Calculated properties

[r2SCAN] Li₅Fe₃Zr₂Ti₂O₁₅ (space group C2/c, no. 15): theoretical density = 4.23 g cm⁻³, ΔE vs. competing phases = 93 meV per atom, cohesive energy = 5.77 eV per atom
[r²SCAN+U] Mn2O(AsO4) (space group C2/c): theoretical density = 4.43 g cm⁻³
[r2SCAN] Zr5Al3C2 (space group Pmma): theoretical density = 5.39 g cm⁻³, ΔE vs. competing phases = 34 meV per atom, cohesive energy = 6.15 eV per atom, total density of states (TDOS) at E_F = 0.33 per eV per atom
[r2SCAN] Ru₃O₅(OH) (space group Pmn2₁, no. 31): theoretical density = 6.84 g cm⁻³, ΔE vs. competing phases = 36 meV per atom, cohesive energy = 4.93 eV per atom, total density of states (TDOS) at E_F = 0.28 per eV per atom
[r2SCAN] BaSrGa₂Se₅ (space group Pca2₁, no. 29): theoretical density = 4.67 g cm⁻³, ΔE vs. competing phases = 107 meV per atom, cohesive energy = 3.88 eV per atom
[r²SCAN+U+rVV10] Ga2TiO4Se (space group Ibam): theoretical density = 5.17 g cm⁻³, ΔE vs. competing phases = 53 meV per atom, total density of states (TDOS) at E_F = 0.03 per eV per atom
[r2SCAN] LiCr₄GaC₂ (space group Pmma, no. 51): theoretical density = 5.55 g cm⁻³, ΔE vs. competing phases = 104 meV per atom, cohesive energy = 4.19 eV per atom, total density of states (TDOS) at E_F = 0.39 per eV per atom
[r²SCAN+rVV10] Y₂TiO₅(O₂) (space group P2₁/m, no. 11): theoretical density = 3.92 g cm⁻³, ΔE vs. competing phases = 105 meV per atom, cohesive energy = 6.30 eV per atom
[r2SCAN] AuIrO₄ (space group P2/m, no. 10): theoretical density = 9.71 g cm⁻³, ΔE vs. competing phases = 105 meV per atom, cohesive energy = 4.08 eV per atom, total density of states (TDOS) at E_F = 0.39 per eV per atom
[r²SCAN+rVV10] Y₂MnBBi (space group Cmm2, no. 35): theoretical density = 6.96 g cm⁻³, ΔE vs. competing phases = 83 meV per atom, cohesive energy = 4.81 eV per atom, total density of states (TDOS) at E_F = 0.42 per eV per atom
[r²SCAN+rVV10] Ge₂SiS₆ (space group Pna2₁, no. 33): theoretical density = 2.99 g cm⁻³, ΔE vs. competing phases = 24 meV per atom, cohesive energy = 3.98 eV per atom
[r2SCAN] Zn₄HfN₄ (space group C2/c, no. 15): theoretical density = 7.04 g cm⁻³, ΔE vs. competing phases = 10 meV per atom, cohesive energy = 4.02 eV per atom
[r²SCAN+rVV10] SiSb₄ (space group R3̄, no. 148): theoretical density = 5.97 g cm⁻³, ΔE vs. competing phases = 82 meV per atom, cohesive energy = 3.12 eV per atom, total density of states (TDOS) at E_F = 0.32 per eV per atom
[r²SCAN+rVV10] Cu2Fe2WS5 (space group P1): theoretical density = 5.66 g cm⁻³, ΔE vs. competing phases = 124 meV per atom, cohesive energy = 4.67 eV per atom, total density of states (TDOS) at E_F = 0.24 per eV per atom
[r2SCAN] MoCrAl₄ (space group Pmmm, no. 47): theoretical density = 4.71 g cm⁻³, ΔE vs. competing phases = 180 meV per atom, cohesive energy = 4.05 eV per atom, total density of states (TDOS) at E_F = 0.54 per eV per atom
[r²SCAN+U] Cu₃NiO₅ (space group P1̄, no. 2): theoretical density = 6.01 g cm⁻³, ΔE vs. competing phases = 45 meV per atom
[r2SCAN] K₃Mg₄Ga₄(NO)F₂₄·H₂O (space group P1, no. 1): theoretical density = 3.04 g cm⁻³, ΔE vs. competing phases = 28 meV per atom, cohesive energy = 4.34 eV per atom
[r²SCAN+U] AgFeF₅ (space group C2/c, no. 15): theoretical density = 4.34 g cm⁻³, ΔE vs. competing phases = 19 meV per atom
[r²SCAN+rVV10] Li₂C₂O₄·10H₂O (space group P1̄, no. 2): theoretical density = 1.58 g cm⁻³, ΔE vs. competing phases = 37 meV per atom, cohesive energy = 3.96 eV per atom
[r²SCAN+U] MnTi₂GeO₆ (space group R3, no. 146): theoretical density = 4.70 g cm⁻³, ΔE vs. competing phases = 158 meV per atom
[r2SCAN] VWN₃ (space group P6̄m2, no. 187): theoretical density = 8.86 g cm⁻³, ΔE vs. competing phases = 231 meV per atom, cohesive energy = 5.99 eV per atom, total density of states (TDOS) at E_F = 0.25 per eV per atom
[r2SCAN] Cu9Ge (space group P2/c), no spin: theoretical density = 9.09 g cm⁻³, cohesive energy = 3.89 eV per atom, total density of states (TDOS) at E_F = 0.281 per eV per atom
[r2SCAN] delafossite silver aluminate (space group R3̄m, no. 166): theoretical density = 6.29 g cm⁻³, ΔE vs. competing phases = -59 meV per atom, cohesive energy = 5.22 eV per atom
[r²SCAN+rVV10] La₂FeRhTe₆ (space group P2₁/c, no. 14): theoretical density = 7.13 g cm⁻³, ΔE vs. competing phases = 95 meV per atom, cohesive energy = 4.46 eV per atom, total density of states (TDOS) at E_F = 0.16 per eV per atom